1. Ga₄IrSc₅ (space group P4/mmm): r²SCAN resistivity–mean free path product along the worst axis 31.5 ×10⁻¹⁶ Ω m²
2. Ag₂CuZn₆ (space group C2/c): r²SCAN resistivity–mean free path product along the worst axis 16.0 ×10⁻¹⁶ Ω m²
3. LaMgP₂Pd₅ (space group P4/mmm): r²SCAN resistivity–mean free path product along the worst axis 34.5 ×10⁻¹⁶ Ω m²
4. CuLa₂NiPd (space group P2₁/m): r²SCAN resistivity–mean free path product along the worst axis 25.5 ×10⁻¹⁶ Ω m²
5. La₄PdRu (space group C2/c): r²SCAN resistivity–mean free path product along the worst axis 32.9 ×10⁻¹⁶ Ω m², current spin polarization -5 %
6. Ca₄Ge₂Sn₅ (space group P2/m): r²SCAN resistivity–mean free path product along the worst axis 26.9 ×10⁻¹⁶ Ω m²
7. La2Mg4RhCu (space group Amm2): r²SCAN resistivity–mean free path product along the worst axis 41.3 ×10⁻¹⁶ Ω m²
8. SeZr (space group Pnma): r²SCAN resistivity–mean free path product along the worst axis 64.9 ×10⁻¹⁶ Ω m²
9. Ti2Ni9Pd (space group P4/mmm): r²SCAN resistivity–mean free path product along the worst axis 35.6 ×10⁻¹⁶ Ω m², current spin polarization 22 %
10. Y6In5Al (space group Cmmm): r²SCAN resistivity–mean free path product along the worst axis 23.9 ×10⁻¹⁶ Ω m²
11. Fe₁₀LaSi₂ (space group Immm): r²SCAN resistivity–mean free path product along the worst axis 23.6 ×10⁻¹⁶ Ω m², current spin polarization 57 %
12. B₂DyIr₂ (space group Fddd): r²SCAN resistivity–mean free path product along the worst axis 21.2 ×10⁻¹⁶ Ω m²